Calculated properties

Cu2Ag2In3Sn (space group #25) by r²SCAN (remark: doubtful: it includes the strain energy of another functional's geometry) -> energy of mixing from Cu4In3Sn and Ag4In3Sn in the Pmm2 structure 31.66 meV/atom